| Compound | System | Theory | Remark | U_eff = E(q+1) + E(q−1) − 2E(q) at q = -1 [eV] |
|---|---|---|---|---|
| interstitial C near the interface of SiO2 on the polar faces of 4H-SiC | 6.1 Å into the 4H-SiC from interface 2, the C face, (000-1), of 4H-SiC against SiO2, bonded to 1 C + 2 Si at charge +2, bonded to 4 Si at charge -2 | HSE06 hybrid DFT | one site in one model; a lower state of another sort isn't counted; the defect moves or rebonds away from this site; its depth differs with its charge; this method missed its lab check | 0.10 |